{"compound": "Fe5B2", "space_group": "C2/c", "method": "DFT-r2SCAN", "density [g/cm³]": 7.31, "energy above competing phases [meV/atom]": 63, "cohesive energy [eV/atom]": 5.25, "states at Fermi level [per eV per atom]": 0.46}
{"compound": "tetragonal Tb5SiTe4", "space_group": "I4/m", "method": "r²SCAN+rVV10", "elongation of the equilibrium shape": 1, "flatness of the equilibrium shape": 1.03, "share of the equilibrium shape on its main form of face [%]": 43, "mean surface energy of the equilibrium shape [J/m²]": 0.71, "formation energy of a 5 nm particle [eV per atom]": -1.349, "sphericity of the equilibrium shape": 0.85}
{"compound": "tetragonal V4S9Br4", "space_group": "P4/nmm", "method": "DFT-HSE06", "computed least direct gap [eV]": 1.67}
{"compound": "wolframite-type ScNbO4", "space_group": "P2/c", "method": "DFT-r2SCAN", "density [g/cm³]": 4.80, "energy above competing phases [meV/atom]": -54, "cohesive energy [eV/atom]": 7.00}
{"compound": "orthorhombic Pd6Si", "space_group": "Cmcm", "system": "(001) surface plane", "method": "DFT-r2SCAN", "surface energy [J/m²]": 1.56}
{"compound": "orthorhombic Mo2Cr", "space_group": "Cmcm", "method": "DFT-r2SCAN", "magnetic moment [μB per atom]": 0.00}
{"compound": "orthorhombic Ag4Bi2O5", "space_group": "Pnna", "method": "DFT-HSE06", "computed band gap [eV]": 2.94}
{"compound": "monoclinic Ba5Co5O14", "space_group": "C2", "system": "(100) surface plane", "method": "r²SCAN+U", "remark": "with the H2O split", "adsorption energy of H2O on a metal or metalloid ion [eV]": -0.98, "adsorption energy of H2O on a metal or metalloid ion less that of NH3 [eV]": -0.31}
{"compound": "SrAlSiN3", "space_group": "P21", "observed": "SrAlSiN3 (orthorhombic, Cmc21): density = 4.145 g/cm³ (calculated from X-ray cell)", "method": "DFT-r2SCAN", "density [g/cm³]": 4.18, "energy above competing phases [meV/atom]": 6, "cohesive energy [eV/atom]": 5.54}
{"compound": "Sn5Te7", "space_group": "C2/m", "system": "interstitial Si", "method": "r²SCAN+rVV10", "binding energy of one added Si atom [eV]": -0.54, "volume that one added Si atom takes up [Å³]": 45.6, "change of the cell's net moment with one Si atom added [μB]": 0.00}
{"compound": "hexagonal Sc2Co3Ru", "space_group": "P63/mmc", "system": "(0001) surface plane", "method": "DFT-r2SCAN", "remark": "on (0001), O next to Sc, H to Ru and Sc", "barrier to splitting adsorbed H2O in r2SCAN [eV]": 0.30, "transition-state energy for splitting H2O in r2SCAN [eV]": -0.729}
{"compound": "M'-LuTaO4", "space_group": "P2/c", "system": "Zr on Ta's site", "method": "the study of a defect (r²SCAN, against HSE06's band edges, with one trapped carrier's self-interaction removed)", "defect's formation energy in mid-gap, under the growth that favours it [eV]": -0.07}
{"compound": "tetragonal Tl4GeI6", "space_group": "P4/mnc", "method": "r²SCAN+rVV10", "magnetic moment [μB per atom]": 0.00}
{"compound": "SrY4O6", "space_group": "Cmcm", "method": "DFT-r2SCAN", "magnetic moment [μB per atom]": 0.00}
{"compound": "Na2Pb2S3", "space_group": "R-3m", "method": "HSE06 with spin-orbit coupling", "excess of the least direct gap over the band gap by HSE06 with spin-orbit coupling [eV]": 0.00}
{"compound": "tetragonal AgCuZnSiTe4", "space_group": "I-4", "method": "DD-r²SCANH with spin-orbit coupling", "excess of the least direct gap over the band gap by DD-r2SCANH [eV]": 0.00}
{"compound": "tetragonal Cd5TeSe4", "space_group": "I-4m2", "method": "DFT-r2SCAN", "electronic permittivity by r2SCAN": 6.84}
{"compound": "tetragonal Li2CdTiO4", "space_group": "I-4m2", "method": "DFT-HSE06", "computed band gap [eV]": 2.99}
{"compound": "orthorhombic BiMg2O2(AsO4)", "space_group": "Cmcm", "method": "DFT-r2SCAN", "volume [Å³ per atom]": 13.1}
{"compound": "orthorhombic PbAl2O5", "space_group": "Cmcm", "method": "DFT-r2SCAN", "volume [Å³ per atom]": 11.6}
{"compound": "In8GeSi7O28", "space_group": "Cm", "system": "(111) surface", "method": "DFT-r2SCAN", "surface energy [J/m²]": 1.05}
{"compound": "Ag2SiS3", "space_group": "P21/c", "method": "DFT-r2SCAN", "electronic permittivity by r2SCAN": 5.81}
{"compound": "orthorhombic ErFe5Al7", "space_group": "Imm2", "system": "(110) surface plane", "method": "DFT-r2SCAN", "surface energy [J/m²]": 1.92}
{"compound": "Sc4Sb3S", "space_group": "R-3m", "system": "(01-15) surface", "method": "r²SCAN+rVV10", "surface energy [J/m²]": 0.83}
{"compound": "Sc2CuGa3", "space_group": "Pmm2", "method": "r²SCAN+rVV10", "shear modulus [GPa]": 68, "Young's modulus [GPa]": 166}
{"compound": "monoclinic La2GaN3", "space_group": "C2/c", "system": "(010) surface plane, atoms: as cut", "method": "r²SCAN+rVV10", "semilocal ionisation energy [eV]": 2.48, "semilocal electron affinity [eV]": 0.41}
{"compound": "ZnInGeAs3", "space_group": "Cm", "system": "Te on As's site", "method": "a hydrogen-like model (on r²SCAN+rVV10's band mass)", "remark": "a hydrogen-like estimate", "defect's deepest level by HSE06, from the nearer band edge [eV]": 0.00, "Te's donor level below the conduction-band bottom, by HSE06 [eV]": 0.00}
{"compound": "TiGeTe4", "space_group": "Cmc21", "system": "(041) surface", "method": "r²SCAN+D4", "remark": "may be polar", "surface energy [J/m²]": 0.23}
{"compound": "tetragonal ScGa15Al16As32", "space_group": "I-42m", "method": "r²SCANh", "formation energy [eV per atom]": -0.58}
{"compound": "triclinic SrRuF6", "space_group": "P-1", "method": "DFT-r2SCAN", "formation energy [eV per atom]": -2.87}
{"compound": "rhombohedral ZnCN2", "space_group": "R-3m", "method": "DFT-HSE06", "computed least direct gap [eV]": 4.80}
{"compound": "orthorhombic Mn5GeSi2", "space_group": "Cmcm", "method": "r²SCAN+rVV10", "bulk modulus [GPa]": 147}